Simulation summary

## GaN in P63mc, Cd on Ga's site at the threading edge (a-type) dislocation, Burgers vector 1/3⟨11-20⟩, line along [0001], glide plane (1-100), core structure: 8 ring, one defect per 10.4 Å of line
DFT-r2SCAN results
remark: this method missed its lab check in Si; the clean core has a lower form, which was corrected for
E_b to the dislocation (q = -1, E_b > 0 attractive): 2.00 eV
E_b to the dislocation (q = 0, E_b > 0 attractive): 2.50 eV

## F-terminated amorphous HfO2 (6.7 F nm⁻²), Cl atom (bonded to Hf, and to Hf of the surface) of intact adsorbed HfCl4, adsorbed at a surface density of 0.84 × 10¹⁴ per cm²
HSE06 ΔSCF on r2SCAN+rVV10 geometries results
remark: its lab check passed, but had no case like this; one small patch, and a learned potential made the glass; the surface is metastable, as it has a lower form; a bond of the surface opens
Cl 2p3/2 BE (vs. E_vac of the adsorbate-free surface, one-point calibration to experiment): 204.24 eV

## clean (110)-oriented GaAs surface, surface Ga atom (bonded to 3 As, and to N of the adsorbate; 0.2 Å below the adsorbate-free surface's top heavy atom) beside intact adsorbed SiMe2(NMe2)2, adsorbed at a surface density of 0.74 × 10¹⁴ per cm²
HSE06 ΔSCF on r2SCAN+rVV10 geometries results
remark: its lab check passed, but had no case like this; its calibration, in a metal, may not carry over
Ga 2p3/2 BE (vs. E_vac of the adsorbate-free surface, one-point calibration to experiment): 1121.96 eV

## SiO2 on Si(001), added F atom (bonded to 1 Si at 1.67 Å; 0.6 Å into the amorphous SiO2 from the interface) at a regular Si-Si bond with added F (charge -1; 0.3 Å into the amorphous SiO2 from the interface) in a stack
PBEsol ΔSCF on HSE06 geometries results
remark: atoms' shifts narrowly missed their lab check; one small model of the interface; the passivant doesn't stay bonded at the defect
Si-VBM-referenced F 1s binding energy E_b with single-line calibration to experiment: 684.00 eV

## amorphous Ga-Zn mixed oxide with a molar Ga-to-Zn ratio of 1:1, O atom (bonded to 2 Ga and 1 Zn; 3.00 Å from the defect) at an O vacancy (charge 0; the missing O was bonded to 2 Ga and 1 Zn; nearest metals Ga at 1.5 Å, Ga at 1.7 Å, Ga at 3.5 Å, Ga at 3.6 Å and Zn at 3.6 Å)
LAK on r2SCAN geometries results
remark: such values missed their lab check; a learned potential made the glass; includes a lasting rearrangement of the glass
nuclear quadrupole coupling constant C_Q of ¹⁷O: 4.38 MHz

## hydrogen interstitial defect in a-In-Ge-O, In/Ge = 5/1, realization no. 1 of the 155-atom cell
DFT-HSE06 results
remark: a learned potential made the glass; the activation energy is too high, to judge by measurements on In-Ga-Zn oxides
migration energy for long-range transport measured from the global-minimum site, charge state +1: 0.92 eV

## SiO2(0001) (α-quartz) slab with a bare, siloxane-closed surface and 7.0 HCl per nm² added, recoil ejection of HCl from the surface, HCl launched outward along the normal with 0.1972 eV, all its atoms at one velocity, no covalent anchoring, Cl topmost atom, cell area 1.44 nm², 0 K, one run
r2SCAN molecular dynamics results
remark: may be off, as the trajectory didn't conserve energy well
angle between the ClH(ClH)2 velocity and the surface normal at the moment of escape: 11 degrees
lateral kinetic energy of ClH(ClH)2 as it clears the surface: 0.00 eV
kinetic energy of ClH(ClH)2 in its center-of-mass frame as it clears the surface: 0.10 eV
slab kinetic energy as ClH(ClH)2 clears the surface: 0.00 eV
displacement of the most displaced slab atom as the departing ClH(ClH)2 clears the surface: 0.45 angstrom

## amorphous Ga2O3, Ga atom (bonded to 4 O; 3.27 Å from the defect) at an O vacancy (charge +2; the missing O was bonded to 3 Ga; nearest metals Ga at 1.6 Å, Ga at 2.5 Å, Ga at 2.7 Å, Ga at 3.2 Å and Ga at 3.3 Å)
LAK on r2SCAN geometries results
remark: such values missed their lab check; a learned potential made the glass
C_Q(⁷¹Ga): -14.2 MHz

## homogeneous gas reaction in which TaBr5 and SiH2I2 swap ligands to yield TaBr4I and SiH2BrI
r2SCAN-D4//ωB97X-D3(BJ) results
remark: not checked against measurements
enthalpy of reaction at 298 K: 3.1 kJ/mol

## OsAl in Pm-3m, La diffusing by the vacancy mechanism, on the Al sublattice, in a pair with one Al vacancy
optB86b-vdW on r2SCAN geometries results
remark: not checked against measurements; in the lowest pair an atom of Os has filled the Al vacancy and left its own site empty
solute–vacancy binding energy (positive = attractive): 1.27 eV

## AlN, Ge(Al)–Mg(Al) center, charge -1, spin 1/2, about C1 symmetry, nucleus: Al with 4 N at 1.83 to 1.91 Å, 3.21 Å from the atom with the most spin
DD-PBE0 on HSE06 geometries results
remark: this charge is never the stable one; rough, as it's sensitive to the k-mesh; the isotropic part lacks core polarization
isotropic hyperfine parameter a for ²⁷Al: 12.8 MHz
b(²⁷Al) = (A_∥ − A_iso)/2: 1.40 MHz

## amorphous In-Zn oxide (In:Zn = 1:2), Zn atom (bonded to 4 O; 3.36 Å from the defect) at an O vacancy (charge 0; the missing O was bonded to 2 In and 1 Zn; nearest metals In at 1.6 Å, Zn at 1.6 Å, In at 2.1 Å, Zn at 2.9 Å and Zn at 3.2 Å)
DFT-r2SCAN results
remark: not checked against measurements; a learned potential made the glass; with the core hole its sign may differ
initial-state Zn 1s core-level shift (CLS) from the mean Zn binding energy in the defect-free film: -0.20 eV
change in the atom's initial-state Zn 1s binding energy on introducing the defect: -0.02 eV